DFT results

## Ca2Ru2GaSi in P4mm
PBEsol results
D(E) averaged from about 0.4 eV below to about 0.4 eV above E_F: 0.617 states/eV per atom
highest Gamma-point phonon wavenumber of the calculated cell: 377.0 cm⁻¹

## Co2PtNiAlSi in I2_12_12_1, -1.5% biaxial strain in the (100) plane
HSE06 results
D(E) averaged from about 0.4 eV below to about 0.4 eV above E_F: 0.488 states/eV per atom
ΔE vs. the undeformed cell: 5.650 meV atom⁻¹
average in-plane stress (tensile positive): -4.598 GPa

## Zr6Ta3Ir2Rh in Cmmm
optB88-vdW results
D(E) averaged from about 0.4 eV below to about 0.4 eV above E_F: 0.899 states/eV per atom

## ordered Pd2In0.5Ga0.5Al2 in C2/m
r2SCAN results
D(E) averaged from about 0.4 eV below to about 0.4 eV above E_F: 0.239 states/eV per atom
highest Gamma-point phonon wavenumber of the calculated cell: 333.7 cm⁻¹
energy of mixing ΔE_mix (reference states: Pd2GaAl2 and Pd2InAl2, both in space group P-3m1): 4.280 meV atom⁻¹

## LaYRu2Co2B4 in C222
r2SCAN results
D(E) averaged from about 0.4 eV below to about 0.4 eV above E_F: 0.385 states/eV per atom
highest Gamma-point phonon wavenumber of the calculated cell: 729.6 cm⁻¹
energy of mixing ΔE_mix (reference states: LaRuCoB2 and YRuCoB2, both in space group I-4m2): 14.67 meV atom⁻¹

## Zr3PdPt2Zn3In3 in Imm2, at 10 GPa
optB88-vdW results
D(E) averaged from about 0.4 eV below to about 0.4 eV above E_F: 0.354 states/eV per atom

## HfNb3Ru2 in P4/mmm
HISS results
D(E) averaged from about 0.4 eV below to about 0.4 eV above E_F: 0.407 states/eV per atom
energy of mixing ΔE_mix (reference states: Hf2Ru and Nb2Ru, both in space group P4/mmm): 121.1 meV atom⁻¹

## ZrTi5N6 in P4/mmm
vdW-DF3-opt1 results
D(E) averaged from about 0.4 eV below to about 0.4 eV above E_F: 0.408 states/eV per atom

## VCu3 in P4/mmm
LDA (VWN) results
D(E) averaged from about 0.4 eV below to about 0.4 eV above E_F: 0.696 states/eV per atom

## Ta3VNb2Ru2 in Fmmm
r2SCAN results
D(E) averaged from about 0.4 eV below to about 0.4 eV above E_F: 0.572 states/eV per atom
highest Gamma-point phonon wavenumber of the calculated cell: 274.5 cm⁻¹
energy of mixing ΔE_mix (reference states: Ta2NbRu and V2NbRu, both in space group P4/mmm): 29.09 meV atom⁻¹

## ordered RuRh2In2.5Ga0.5 in I4mm, +3% uniaxial strain along [110]
LDA+SOC results
D(E) averaged from about 0.4 eV below to about 0.4 eV above E_F: 0.462 states/eV per atom

## CoIr3Pt8 in C2/m
PBEsol results
D(E) averaged from about 0.4 eV below to about 0.4 eV above E_F: 1.357 states/eV per atom
degree of spin polarisation around E_F: -11.39 %
Voigt–Reuss–Hill shear modulus: 119.0 GPa
VRH Young's modulus: 315.8 GPa
highest Gamma-point phonon wavenumber of the calculated cell: 207.8 cm⁻¹
largest on-site spin moment: 2.010 μB